Computed values

With r²SCAN, we obtain for V$_{2}$CrCoIr$_{2}$Al$_{2}$ (P$\bar{4}$m2) a DOS at the Fermi level of 0.37 per eV per atom.
Calculations on Sc3Al4 (Immm) with r²SCAN yield a DOS at the Fermi level of 0.51 per eV per atom.
Calculations on the Y-Sc-Zn compound YScZn$_{4}$ (Immm) with r²SCAN yield a DOS at the Fermi level of 0.57 per eV per atom.
With r²SCAN, we obtain for the Pd-Pt-Ga compound Pd$_{2}$PtGa (Fmmm) a DOS at the Fermi level of 0.57 per eV per atom.